First-principles data

* 4H-SiC (space group P63mc, #186), P incorporated on the C sublattice neighboring a H interstitial, 4H polytype, charge +1, spin 1/2, on the hexagonal site of C, about Cs symmetry, nucleus: Si with 4 C at 1.87 to 1.89 Å, 4.08 Å from the atom with the most spin, mean of 2 alike: r2SCAN on HSE06 geometries (remark: this charge is never the stable one; the isotropic part lacks core polarization) ²⁹Si a_iso -17.5 MHz, anisotropic part b of the silicon-29 hyperfine interaction (where A∥ = a + 2b) -1.72 MHz
* hydroxylated monoclinic HfO2(-111), with 2.3 terminal OH and 2.3 bridging OH per nm², surface O atom (bonded to 3 Hf, and to Hf of the adsorbate; 1.2 Å below the adsorbate-free surface's top heavy atom) beside the adsorbed product of the step O-Hf(C5H5)(NMe2)2* + H2O → O-Hf(C5H5)(NMe2)(OH)* + HNMe2 (earlier: HfCp(NMe2)3 binds at O-H and loses NMe2 as HNMe2), coverage 0.76 per nm²: r2SCAN on r2SCAN+rVV10 geometries (remark: the product may have lower forms) Bader atomic charge q(O) in the electronic ground state -1.35 e, final-state Bader charge of O, including the core-hole charge -0.83 e